Calculated properties

## cubic Y$_2$O$_3$, Si substituting for Y neighboring N substituting for O, charge +2, C1 symmetry, local vibrational mode: the 5th highest of 5, mainly a stretch of O-N
DFT (r2SCAN) results
remark: its lab check passed, but had no case like this; may lie within the host's longitudinal optical band
harmonic wavenumber: 655 cm-1
harmonic wavenumber (¹⁵N in place of ¹⁴N at the defect's N): 647 cm-1
harmonic wavenumber (¹⁸O in place of ¹⁶O at an O 1.60 Å from the defect's N): 636 cm-1